Simulation summary

- SbAsN2O2 (space group No. 1): r2SCAN+D4 (remark: doubtful: it includes the strain energy of another functional's geometry) formation energy referenced to the Cc phases of SbNO and AsNO -9.825 meV per atom